Computed values

Calculations on (dimethylamino)trimethylsilane adsorbed on (3 NH2 + 1 NH3) per 4 top Al atoms on AlN(0001) (1.00 nm² cell) with optB88-vdW//r2SCAN+rVV10 (remark: not checked against measurements; the polar slab has an unscreened field) yield a molecular adsorption energy (negative if bound) of -0.76 eV. With r2SCAN+rVV10, we obtain for Cl/Ag(111) with 1.2 Cl atoms nm⁻² adsorbed on the originally clean surface (0.86 nm² cell) (remark: from a provisional projection) a mean ICOHP of the intact back bonds to Ag before the modification (surface Ag bonded to 1 Cl of the added atoms) of -0.62 eV and a mean ICOHP of the intact back bonds to Ag after the modification (surface Ag bonded to 1 Cl of the added atoms) of -0.58 eV.